DFT results

Within r2SCAN-D4/SMD//B3LYP-D4, HF/AcOH-induced Si–Ge scission in SiH₂(GeH₃)-GeH₃ (a cluster mimicking SiGe) in aqueous medium (3 extra explicit H2O, [preassociated etchant] = 1 M, associative mechanism) (remark: this method missed its lab check) is found to have a Gibbs energy of the reactant complex relative to the separated reactants (25 °C) of 32.9 kJ/mol, a Gibbs energy of the first transition state relative to the separated reactants (Si-F forms and 2 H transfers, 25 °C) of 71.7 kJ/mol, a Gibbs energy of the first intermediate relative to the separated reactants (adduct, 25 °C) of 73.1 kJ/mol, a Gibbs energy of the second intermediate relative to the separated reactants (with the bond broken and a new group on the center, 25 °C) of 94.5 kJ/mol and a Gibbs energy of the product complex relative to the separated reactants (25 °C) of -25.8 kJ/mol. Within ωB97M-V/SMD//B3LYP-D4, SiGe oxide etching by acid hydrolysis with H₃O⁺(aq) (cluster SiF₃-OGe(OH)₃, Si-O bond broken) (with 3 extra explicit water molecules and 1 M etchant, via an associative route) (remark: this method missed its lab check; probably too high, as the hydronium must stay beside the bond) is found to have a Gibbs energy of the reactant complex relative to the separated reactants (25 °C) of 35.7 kJ/mol, a Gibbs energy of the first transition state relative to the separated reactants (Si-O forms, 25 °C) of 51.4 kJ/mol, a Gibbs energy of the first intermediate relative to the separated reactants (adduct, 25 °C) of 39.7 kJ/mol, a Gibbs energy of the second transition state relative to the separated reactants (H transfer, 25 °C) of 54.9 kJ/mol, a Gibbs energy of the second intermediate relative to the separated reactants (adduct, 25 °C) of 54.2 kJ/mol and a Gibbs energy of the third intermediate relative to the separated reactants (adduct, 25 °C) of 49.3 kJ/mol. F⁻-induced Zr–O bond scission in the ZrO₂ model cluster Zr(OH)₃-OZr(OH)₃ in water (microsolvated by 3 extra waters, 1 mol/L etchant, metal binds the entering ligand first) was studied in ωB97M-V/SMD//B3LYP-D4 (remark: this method missed its lab check; includes the metal's uptake of water; the metal may hold too few waters; forms with a further bridge, which can be much lower, were left out), where its Gibbs energy of the reactant complex relative to the separated reactants (25 °C) equals -29.8 kJ/mol, its Gibbs energy of the first transition state relative to the separated reactants (Zr-F forms, 25 °C) equals -0.1 kJ/mol, its Gibbs energy of the intermediate relative to the separated reactants (with the bond whole and a new group other than water on the metal, 25 °C) equals -82.3 kJ/mol, its Gibbs energy of the second transition state relative to the separated reactants (Zr-O breaks, 25 °C) equals -28.7 kJ/mol and its Gibbs energy of the product complex relative to the separated reactants (25 °C) equals -59.0 kJ/mol. Within ωB97M-V/SMD//B3LYP-D4, the aqueous cleavage of the Si-O bond of Si(OH)3-OHf(OH)3 (a cluster model of a silicate of Hf) by HF with H3O⁺ (3 further explicit waters, etchant at 1 mol/L, its parts already together, associative path) (remark: this method missed its lab check; includes the metal's uptake of water; the metal may hold too few waters; forms with a further bridge, which can be much lower, were left out) is found to have a Gibbs energy of the reactant complex relative to the separated reactants (25 °C) of -93.0 kJ/mol, a Gibbs energy of the first intermediate relative to the separated reactants (adduct, 25 °C) of -67.7 kJ/mol, a Gibbs energy of the second transition state relative to the separated reactants (2 H transfers, 25 °C) of -33.7 kJ/mol, a Gibbs energy of the second intermediate relative to the separated reactants (adduct, 25 °C) of -77.1 kJ/mol, a Gibbs energy of the third transition state relative to the separated reactants (Si-O breaks, 25 °C) of -53.3 kJ/mol and a Gibbs energy of the product complex relative to the separated reactants (25 °C) of -79.0 kJ/mol.